According to DFT (r2SCAN), Cu3BSe4 in I-42m, #121 has a lowest energy change on exchanging the positions of two dissimilar atoms of 0.61 eV. According to hybrid DFT (HSE06), Ca3AlSb3 in Pnma, #62 has a calculated E_gap of 0.8 eV. Experimentally, it has a band gap of 0.65 eV. According to DFT (r2SCAN), BaIrIn4 in Pmma has an elastic shear modulus of 32 GPa and a Young's modulus of 80 GPa. At the r2SCAN+rVV10 level, Rb2K2OCl2 in I4/mmm shows a net magnetization of 0.0 μB per atom. At the DFT (r2SCAN) level, LiNi4Zn3 in Pmmm, #47 shows an atomic volume of 11 Å³ per atom. According to hybrid DFT (HSE06), Ba2GeSe4 in Ama2, #40 has a calculated E_gap of 2.7 eV. At the hybrid DFT (HSE06) level, Ra3SrTi4O12 in I4mm, #107 shows a calculated Eg^SOC of 3.35 eV. At the hybrid DFT (HSE06) level, Cs4OBr2 in I4/mmm, #139 shows a calculated minimum direct energy gap of 1.78 eV. At the DFT (r2SCAN) level, Ge2Te3(001) in P1, #1 shows a surface energy σ of 0.0 J m-2. At the DFT (r2SCAN) level, Na5YO4 in Immm, #71 shows a mass per unit volume of 3.12 g cm⁻³, a decomposition energy ΔEd (compound minus competing phases) of 56 meV/atom and a cohesive energy per atom of 4.07 eV atom⁻¹. At the DFT (r2SCAN) level, Mg2CdWO6(110) in P21, #4 shows a surface energy σ of 1.2 J m-2. At the RPBE level, Ta5Nb2 in I4/mmm, #139 shows a *OH adsorption energy ΔE from RPBE of -1.462 eV and an E_ads(H) − E_ads(OH) (RPBE) of 0.92 eV. According to DFT (r2SCAN), BaSm2FeTe5 in I4/mcm, #140 has a formation energy of -1.4 eV atom⁻¹. According to hybrid DFT (HSE06), InS2 in C2/m, #12 has a calculated E_gap of 1.6 eV. According to DFT (r2SCAN), YTaC2 in R-3m has an atomic volume of 13 Å³ per atom. According to hybrid DFT (HSE06), Ag4CdGe2S7 in Cc, #9 has a formation energy of -0.4 eV atom⁻¹. According to r2SCAN+rVV10, BeHfTe in Cmcm, #63 has a calculated E_gap of 0.0 eV. At the DFT (r2SCAN) level, CaZrAs2 in R-3m shows a mass per unit volume of 5.05 g cm⁻³, a decomposition energy ΔEd (compound minus competing phases) of -97 meV/atom, a cohesive energy per atom of 4.79 eV atom⁻¹ and a DOS(EF) of 0.12 per eV per atom. According to hybrid DFT (HSE06), CaLa2SnO6 in R-3, #148 has a calculated E_gap of 5.8 eV. According to DFT (r2SCAN), the (100) surface of Hf4ZrNbSi4 in P4/m has a WF of 3.6 eV. According to hybrid DFT (HSE06), La2Y3Ru2 in C2/c, #15 has a formation energy of -0.4 eV atom⁻¹. At the DFT (r2SCAN) level, chalcopyrite BeSnP2(112) (remark: may be polar) shows a surface energy σ of 1.0 J m-2. At the DFT (r2SCAN) level, Ti4InC2 in Cmcm, #63 (remark: the magnetic order is undecided) shows a net magnetization of 0.0 μB per atom. According to DFT (r2SCAN), Fe8Co2Ge in C2/m, #12 has a largest atom-resolved magnetic moment of 2.86 μ_B, a μ_0M_s of 2.24 T, a magnitude of the spin polarization at the Fermi level of 34 % and an E(lowest non-FM order) − E(FM) of 62 meV per magnetic atom.